Sc on Hf's site near the interface of amorphous HfO2 on amorphous InGaZn4O7, 0.7 Å into the amorphous HfO2 from interface 1, at a site bonded to 5 O by TASK (remark: one site in one model; involves a charge at which the stack's own anions bond to each other; the same calculation in HSE06 missed its lab check) => Fermi level above the amorphous InGaZn4O7 VBM at which charge states +1 and -1 have equal formation energy 0.50 eV
N on O's site near the interface of amorphous Al2O3 on amorphous InGaZn4O7, 1.0 Å into the amorphous InGaZn4O7 from interface 1, at a site bonded to 1 Al + 2 Ga + 1 Zn by HISS (remark: one site in one model; a metastable level in HSE06; includes a wider rearrangement of the stack; not converged with the cell's size; the same calculation in HSE06 missed its lab check) => Fermi level above the amorphous InGaZn4O7 VBM at which charge states +4 and +3 have equal formation energy 1.26 eV